Computed values

[MACE-MPA-0 (machine-learned potential)] Mg3Ag (space group Immm, No. 71) (remark: doubtful: the cell and its end members may not have kept one structure): alloy formation energy referenced to the P63/mmc phases of magnesium and silver = -106.1 meV atom⁻¹